First-principles data

When cubic CuCr2S4 (Fd-3m) is calculated with DFT-LDA, the electronic density of states near the Fermi level (within about 0.4 eV) is 0.457 states/eV per atom, the spin polarisation in the vicinity of the Fermi level is 71.59 % and the maximum site-projected spin moment is 2.406 μ_B.